DFT-r2SCAN predicts that Ga3Hf5 (space group P63/mcm) has a density of 11.78 g/cm3, a formation energy with respect to competing phases of -14 meV atom⁻¹, a cohesion energy of 5.60 eV atom⁻¹ and a DOS at the Fermi level of 0.68 per eV per atom. DFT-r2SCAN gives Ba2C7O (space group C2/m) a density of 3.90 g/cm3, a formation energy with respect to competing phases of 14 meV atom⁻¹, a cohesion energy of 6.66 eV atom⁻¹ and a DOS at the Fermi level of 0.22 per eV per atom. DFT-r2SCAN gives Cu2Ga3Al3TeS9 (space group P1) a V/N of 21.1 A^3/atom. RPBE gives Os2BaB2(001) surface (space group I4/mmm) a ΔE_ads(OH) at the RPBE level of -1.01 eV.